Calculated properties

free-standing (001) slab of polar orthorhombic (Pca21) HfO₂ with 6 cation layers, polar axis [001], adsorbed F⁻ on the + face and O → F on the − face, 2 each per 26 Å², faces named by the polarization before relaxation by HSE06 on r2SCAN+rVV10 geometries (remark: not checked against measurements) -> energy of the crystal that it was cut from relative to the bulk monoclinic (P21/c) phase 72.4 meV per cation
unsupported (110) nanosheet comprising 6 cationic layers of t-ZrO₂ (P42/nmc), orientation given for a 3.6 × 3.6 × 5.2 Å bulk cell, each surface with 2 NH in place of 2 O per 26 Å² by r2SCAN on r2SCAN+rVV10 geometries (remark: not checked against measurements) -> energy of the crystal that it was cut from relative to the bulk monoclinic (P21/c) phase 79.8 meV per cation